Crystal; Case; Functional; Result
aqueous [Hf(H2NSO3)(OH)3(H2O)2]; "distorted octahedral, singlet, ligand bound by 1 sulfuryl O; ligand, in any protonation state: sulfamate"; ωB97M-V/SMD//B3LYP-D4 with no outer waters; "Hf charge in Knizia's intrinsic atomic orbital scheme 1.72 e; H2NSO3 ligand charge (IAO) -0.60 e; IAO group charge averaged over the water ligands 0.13 e; mean partial charge per coordinated hydroxide in the intrinsic atomic orbital basis -0.46 e; max q_IAO(H) 0.437 e"
aqueous [Hf(HPO4)(OH)4(H2O)]²⁻; "octahedral, singlet, ligand bound by 1 phosphoryl O, protonated at phosphoryl O; ligand, in any protonation state: phosphate"; ωB97M-V/SMD//B3LYP-D4 with no outer waters; "Hf charge in Knizia's intrinsic atomic orbital scheme 1.67 e; HPO4 ligand charge (IAO) -1.64 e; mean partial charge per coordinated hydroxide in the intrinsic atomic orbital basis -0.52 e; intrinsic atomic orbital (IAO) charge of the aqua ligand 0.06 e; max q_IAO(H) 0.418 e"
[Hf(C6H5O7)(OH)(H2O)3] (solvent: water); "distorted capped trigonal prismatic, singlet, ligand bound by 1 alcohol O and 2 carboxyl O, protonated at carboxyl O; ligand, in any protonation state: citrate"; ωB97M-V/SMD//B3LYP-D4 with no outer waters; "Hf charge in Knizia's intrinsic atomic orbital scheme 1.76 e; intrinsic atomic orbital charge on the citrate ligand -1.93 e; IAO group charge averaged over the water ligands 0.22 e; q_IAO(OH ligand) -0.48 e; max q_IAO(H) 0.448 e"
[HfF4(OH)2]²⁻ in aqueous solution; octahedral, S = 0; ωB97M-V/SMD//B3LYP-D4 with no outer waters; "Hf charge in Knizia's intrinsic atomic orbital scheme 1.77 e; IAO charge per coordinated F (avg.) -0.65 e; mean partial charge per coordinated hydroxide in the intrinsic atomic orbital basis -0.58 e; max q_IAO(H) 0.384 e"